First-principles data

According to optB88-vdW//rev-vdW-DF2, CH₃NH₂(a) → CH₃(a) + NH₂(a) on the Si-terminated (111) surface of TiSi₂ with the C54 structure (remark: not checked against measurements) has a reaction energy (each species adsorbed separately) of -0.63 eV. According to harmonic transition-state theory on optB88-vdW//rev-vdW-DF2, the reaction SiClI2* → SiI2* + Cl* on Si-terminated MnP-type RhSi(011) (axes b < a < c) (remark: the same calculation in rev-vdW-DF2 missed its lab check on barriers; a reactant or product has no intact minimum) has a log10 of the backward rate constant in s⁻¹ (300 °C, per site at unit coverages) of 5.7. At the transition-state theory on r2SCAN+rVV10 level, the reaction SiMe3* → SiMe2* + Me* (further dissociation; following SiMe3(NMe2) → SiMe3* + NMe2*; the grafted Si is bonded to one Pt of the surface) on Pt(111) clean surface (1.07 nm² cell) (remark: not checked against measurements; its electronic state is in doubt) shows a log10 of the rate constant of crossing the barrier in s⁻¹ (from the start of the path, 100 °C) of 5.7, a log10 of the rate constant of crossing the barrier in s⁻¹ (from the start of the path, 200 °C) of 7.1, a log10 of the rate constant of crossing the barrier in s⁻¹ (from the start of the path, 300 °C) of 8.1 and a log10 of the rate constant of crossing the barrier in s⁻¹ (from the start of the path, 400 °C) of 8.7. At the r2SCAN+rVV10 level, the reaction HfCp(NMe2)3 → Hf(C5H5)(NMe2)2* + NMe2* (HfCp(NMe2)3 = (cyclopentadienyl)tris(dimethylamido)hafnium) at a full inhibitor layer of 1,2,4-triazole (bound by triazole → C2H2N3* + ½ H2; 5.4 per nm²) on clean Cu(111) surface (1.48 nm² cell) (remark: not checked against measurements; the inhibitors move aside, over an unknown barrier) shows a reaction energy (from the separated reactants to the adsorbed products) of -0.97 eV. According to rev-vdW-DF2, the reaction CCHCHCHC* → CHCHCHC* + C* on Si-terminated ZrSi2(021) (axes c < a < b) has a C-C distance in the transition state (breaking bond) of 2.18 Å, a magnitude of the transition state's imaginary frequency (rigid slab) of 209 cm-1, a net Bader charge on the adsorbate in the transition state of -4.11 e and a zero-point correction to the forward barrier of -0.06 eV. According to r2SCAN, Si• with Ge, O and Si back bonds near the interface of HfO₂/SiO₂ on Si₀.₇₅Ge₀.₂₅(001) coherently strained to Si (0.6 Å into the Si0.75Ge0.25 from interface 1, the upper (001) face of Si0.75Ge0.25 against SiO2, total charge 0, reaction: Si• + H2S → Si-SH + H) (remark: one path at one site in one model; the released atom ends up bonded, not free; more than one step, with one saddle converged; not checked against measurements) has an energy of the transition state relative to the neutral dangling bond alone and H2S in the gas of 1.03 eV. According to r2SCAN+rVV10, wz-AlN with a cation-site Gd concentration of 8.33% ((0001) film at -1% biaxial strain, one quasi-random Al44Gd4N48 cell) has a volume per cation site of 21.60 Å³, a c/a ratio of 1.616, a mean internal parameter u of 0.3807 and a mean in-plane stress (positive if tensile) of -4.3 GPa. According to rev-vdW-DF2, a parallel-stacked PtSe₂ (top)/GaSe (bottom) bilayer in the AbbA BcA configuration (sites lettered from the bottom, anions in capitals, strained to a common lattice) (remark: not checked against measurements; sensitive to the choice of valence shells) has an interlayer spacing between the facing atomic planes of 3.048 Å.